DFT results

| crystal | symmetry | functional | normalized volume derivative of the magnetic moment, (V/M)(dM/dV) | bulk modulus [GPa] |
|---|---|---|---|---|
| Mn2P12Ti | No. 15 | r2SCAN | 2.64 | 127 |